DFT results

pyrochlore lutetium stannate was studied in r2SCAN meta-GGA (remark: without LO-TO splitting), where its maximum zone-center phonon frequency (no LO-TO splitting) equals 764 1/cm.
Within r2SCAN+rVV10, Ba8SiGe3O16 [Pm] is found to have an energy relative to the composition-weighted average of Ba2SiO4 and Ba2GeO4 in their Pnma forms of 1.859 meV/atom.
SrCaHf3O8 [Cm] was studied in r2SCAN meta-GGA, where its ε∞ (isotropic average) equals 3.571 and its direction-averaged n(0) equals 1.890.
Within HSE06 hybrid DFT, NiAu2Zn [P4/mmm] is found to have an enthalpy of formation of -0.14 eV atom⁻¹.